According to AM05, tetragonal ScNbMnFe [P4_2/mmc] (+3% biaxial strain in the (001) plane) has a D(E) averaged from about 0.2 eV below to about 0.2 eV above EF of 0.955 states/eV per atom, an electron spin polarization in an energy window around EF of -50.72 %, a max. atomic spin moment ms of 0.545 μ_B, a total energy per atom referenced to zero strain of 25.55 meV per atom and a direction-averaged in-plane stress σip (positive for tension) of 9.431 GPa.
At the GGA-PBEsol level, trigonal CoIr3Ge2 [P3m1] shows a theoretical density of 15.49 g cm⁻³, an average nearest-neighbor distance of 2.459 Å, a cell length a of 4.103 Å, a c-axis length of 11.49 Å and a d_avg (Ir site to first-shell neighbours) of 2.776 Å.
At the r²SCAN+rVV10 level, tetragonal Ca3Mn2O7 [I4/mmm] (remark: not the ground state; doubtful: it includes the strain energy of another functional's geometry) shows a heat of formation of -2.78 eV atom⁻¹.
At the LDA level, tetragonal Cr2Ir2Co2GaSi [P-4m2] shows a lowest zone-center optical phonon frequency (negative if imaginary) of 86.08 cm-1.
According to TM, V3GaC [Cmcm] (at 6 GPa) has a D(E) averaged from about 0.2 eV below to about 0.2 eV above EF of 0.580 states/eV per atom.
At the LDA (VWN) level, trigonal Ga2Al4N5P [P3m1] shows a theoretical energy band gap of 0.00 eV.
According to HSE, AlB4N5 [I-4] (+1.5% uniaxial strain along [001]) has a theoretical direct gap Eg,dir of 5.949 eV, a direction-averaged hole mass mh (harmonic mean) of 0.579 m_e, a total energy per atom referenced to zero strain of 2.518 meV per atom and a uniaxial stress (tension positive) of 8.405 GPa.
According to HSE, tetragonal TaMo2B2 [P4/mbm] (+1.6% biaxial strain in the (001) plane) has a mean atomic volume of 11.9 Å3/atom.
At the vdW-DF3-opt1 level, TiAuNiGa [F-43m] (remark: without LO-TO splitting) shows a top zone-centre optical mode of 205 cm-1.
At the r²SCAN level, tetragonal TiCo4Ge3 [I4/mmm] (remark: doubtful) shows a Hill shear modulus of 52.28 GPa, an isotropic Young's modulus in the Voigt–Reuss–Hill (VRH) scheme of 143.2 GPa, a C11 of 276.5 GPa, a C12 of 136.2 GPa, a C13 of 136.9 GPa and a C33 of 278.9 GPa.
In experiments on unstrained Al2TiO5 (Cmcm), the density is 3.73 g/cm³ (298 K). According to HSE, orthorhombic Al2TiO5 [Pnnm] (+3% biaxial strain in the (010) plane) has a cell length a of 8.069 Å, a lattice constant b of 8.007 Å, a c-axis length of 5.986 Å, a theoretical density of 3.123 g cm⁻³, an average nearest-neighbor distance of 1.835 Å and a distance from titanium to the closest atom in its first coordination shell of 1.774 Å.
At the PBEsol+D3 level, La2Li3AlGe4 [P-4m2] (on the lattice of La2Li3AlSn4) shows a D(E) averaged from about 0.2 eV below to about 0.2 eV above EF of 0.178 states/eV per atom.
At the r²SCAN level, IrPtNi4Si6 [Pmm2] shows a heat of formation of -0.46 eV atom⁻¹.
At the MS-B86bl level, hexagonal ZnNi5 [P-62m] shows a theoretical energy band gap of 0.00 eV.
At the LDA level, tetragonal Fe3GeO4 [I-42m] (at 6 GPa) (remark: not the ground state) shows a D(E) averaged from about 0.2 eV below to about 0.2 eV above EF of 0.611 states/eV per atom, an electron spin polarization in an energy window around EF of -99.78 % and a max. atomic spin moment ms of 3.672 μ_B.
At the PET-OMat-S+D3(BJ) (machine-learned potential) level, triclinic C6H8Al2O4 [P-1] (+1% uniaxial strain along [001]) shows a mean atomic volume of 9.5 Å3/atom.